Q: What does HISS give for one F atom replacing one O atom in a-InGaZnO$_{4}$ (O site, original bond lengths 1.89 Å (Ga), 2.07 Å (Zn), 2.13 Å (In), 2.15 Å (Zn)) (remark: a learned potential made the glass; not checked against measurements; one site in one model)?
A: The reaction energy of filling the O vacancy (negative if favourable) (from ½F2, charge 0 when empty and +1 when filled, Fermi level at the conduction band minimum) is -4.20 eV and the reaction energy of filling the O vacancy (negative if favourable) (from ½F2, charge +2 when empty and +1 when filled, Fermi level at the conduction band minimum) is -4.60 eV.